Calculations on SnZn6SeTe6 (space group Cm) with DFT-PBE yield a formation energy of -0.4 eV per atom.
Calculations on TaPtS4 (space group P2/m) with PBE+D3(BJ) yield a formation energy of -0.7 eV per atom.
With PW91, we obtain for HfZrCN (space group P4/mmm) a formation energy of -1.4 eV per atom.
With DFT-PBE, we obtain for ilmenite lithium metaniobate a formation energy of -2.6 eV per atom. When LiNbO3 (hexagonal, R3c) is measured, the formation enthalpy is -1365.2 kJ/mol (298 K).
Calculations on MoSSe (space group P-6m2) with optB88-vdW yield a formation energy of -0.8 eV per atom.
With PET-MAD-S 1.6 (machine-learned potential), we obtain for RbWP2F (space group P4/mmm) a formation energy of -0.7 eV per atom.
With SevenNet-0 (machine-learned potential), we obtain for FeCoPtMn (space group Pmmm) (remark: not the ground state) a formation energy of -0.1 eV per atom.
With PBE+D3, we obtain for ordered SnS1.25Se0.75 (space group Cm) (33% unlike-species pairs, Cm ordering) (remark: doubtful: it includes the strain energy of another functional's geometry) a formation energy of -0.4 eV per atom.
Calculations on DyGaO3 (dysprosium orthogallate) (space group R3c) with DFT-PBE yield a formation energy of -2.5 eV per atom.
With optB88-vdW, we obtain for Ga2B2N3As (space group Pmm2) (remark: doubtful: it includes the strain energy of another functional's geometry) a formation energy of -0.1 eV per atom.
Calculations on AgIn (space group Pm-3m) with DFT-PBE yield a formation energy of 0.0 eV per atom.
Calculations on TaNbGe2Si2 (space group Cm) with DFT-PBEsol yield a formation energy of -0.4 eV per atom.
With r²SCAN+rVV10, we obtain for ordered TiS0.5Se0.75Te0.75 (space group P3m1) a formation energy of -1.1 eV per atom.
Calculations on CsRbPdHgI6 (space group P4/nmm) with DFT-PBE yield a formation energy of -0.9 eV per atom.
Calculations on La5ScO9 (space group P3m1) with DFT-PBEsol yield a formation energy of -3.5 eV per atom.
With PET-OMat-S (machine-learned potential), we obtain for ordered CuCl0.5Br0.5 (space group Amm2) a formation energy of -0.3 eV per atom.
With PBE+U, we obtain for LiV2O5 (space group Pmn21) a formation energy of -2.4 eV per atom.
With DFT (LDA), we obtain for IrCuAl (space group P3m1) (remark: doubtful: it includes the strain energy of another functional's geometry) a formation energy of -0.2 eV per atom.
With DFT-PBEsol, we obtain for ZnMnTe2 (space group Pmmm) a formation energy of -0.1 eV per atom.
With DFT-r2SCAN, we obtain for ordered Cd0.5Hg0.5S0.5Te0.5 (space group R3m) a formation energy of -0.4 eV per atom.
Calculations on Ti2AuCuSi4 (space group P-4m2) with PET-MAD-S 1.6 (machine-learned potential) yield a formation energy of -0.4 eV per atom.
Calculations on ordered KCd0.5Zn0.5As (space group P-6m2) with DFT (LDA) yield a formation energy of -0.4 eV per atom.
Calculations on WN (space group P63mc) with PET-OMAD-S (machine-learned potential) yield a formation energy of -0.2 eV per atom. When WN (phase not stated) is measured, the formation enthalpy is -24 kJ/mol.
With RPBE, we obtain for NbCo2Ni (space group Pmm2) (remark: doubtful: it includes the strain energy of another functional's geometry) a formation energy of 0.0 eV per atom.